Calculations on the dissociation of adsorbed BH<sub>3</sub> into adsorbed BH<sub>2</sub> and H on B-precovered Ir(211) (3.7 B atoms per nm²) (periodic surface cell of 1.09 square nanometres) with rev-vdW-DF2 (remark: this method missed its lab check on clean surfaces' barriers; no saddle was found on the path; the top lies below the separated reactants or products) yield an energy of the proposed path's top relative to the gas-phase reactant of -2.92 eV.
Calculations on an F atom (bonded to Si, and to Hf of the surface; F-Si 1.80 Å, F-surface Hf 2.19 Å) of intact adsorbed SiF4 on bare m-HfO<sub>2</sub>(-111) surface (0.76 nm⁻² coverage) with PBEsol ΔSCF on r2SCAN+rVV10 geometries (remark: not checked against measurements; at best metastable, as a reacted form is lower) yield a core-level F 1s binding-energy shift (relative to F bonded to Si in gaseous SiF4) of -3.72 eV.
With LAK on r2SCAN geometries, we obtain for an In atom (bonded to 6 O; 3.25 Å from the defect) at interstitial H (charge -1; as H on metal; nearest metals Zn at 1.7 Å, Zn at 1.7 Å, Zn at 2.6 Å, In at 2.6 Å and In at 3.3 Å) in a-InZnO (In:Zn = 1:5) (remark: such values missed their lab check, which had only other elements; a learned potential made the glass; usually not the lowest form at this charge) a quadrupole coupling C_Q of ¹¹⁵In of 132 MHz.
Calculations on interstitially incorporated Ta in amorphous SiO<sub>2</sub> (q = 0, cell-to-cell mean) with DD-PBE0 on r2SCAN geometries (remark: not checked against measurements; a learned potential made the glass; a lower path may be missing) yield a barrier to migrate 10 Å from its lowest site of 3.94 eV.
With r2SCAN+rVV10, we obtain for the point defect Sr<sub>In</sub> in In<sub>3</sub>AlAs<sub>4</sub> (space group P-43m) (atomically ordered alloy) a distance from the Sr atom to its nearest neighbour, As (charge 0) of 2.90 Å, a displacement of the Sr atom from the lattice site (charge 0) of 0.45 Å, a distance from the Sr atom to its nearest neighbour, As (charge -1) of 2.89 Å and a displacement of the Sr atom from the lattice site (charge -1) of 0.06 Å.
With HSE06 ΔSCF on r2SCAN+rVV10 geometries, we obtain for a surface O atom (bonded to 3 Zn, and to Ge of the adsorbate; level with the adsorbate-free surface's top heavy atom) beside reacted GeH4 (split into GeH3 (on O) and H (on Zn)) on bare wurtzite ZnO(10-10) surface (0.75 nm⁻² coverage) (remark: its lab check passed, but had no case like this; other products may be lower) a core-level O 1s binding energy (from the vacuum level of the adsorbate-free surface, calibrated to one measured line) of 536.29 eV and a core-level O 1s binding-energy shift (relative to the substrate's own line) of 0.91 eV.
With r2SCAN molecular dynamics, we obtain for the recoil ejection of Zn from the surface of non-crystalline InGaZnO<sub>4</sub> with OH, rearranged, then with 3.4 chlorine per nm² replacing OH (kick along the outward normal to the Zn atom, which has 3 Zn-O and 1 Zn-Cl bonds to the surface and lies 1.79 Å below the highest atom, 1.16 nm² cell at 0 K, one trajectory after a recoil of 14.59 eV, the departing fragment being the kicked atoms with any ligands that hung on them, less any that have broken away) (remark: a learned potential made the glass) a greatest force pulling the departing fragment back of 3.57 eV/Å and a rise of the departing fragment at the greatest force of 2.96 Å.
Calculations on the cleavage of the Si–H bond in the Si(SiH<sub>3</sub>)<sub>3</sub>–H cluster model of silicon by F⁻ in aqueous solution (1 further explicit water, etchant at 1 mol/L, associative path) with ωB97M-V/SMD//B3LYP-D4 (remark: this method missed its lab check; with so few waters the barrier may be far off) yield a gas-phase electronic part of the Gibbs energy barrier at 25 °C of 23.8 kJ/mol, a continuum solvation part of the Gibbs energy barrier at 25 °C of 38.7 kJ/mol, a zero-point part of the Gibbs energy barrier at 25 °C of -28.1 kJ/mol, a thermal enthalpy part of the Gibbs energy barrier at 25 °C of 5.1 kJ/mol and an entropic (-TΔS) part of the Gibbs energy barrier at 25 °C of 32.1 kJ/mol.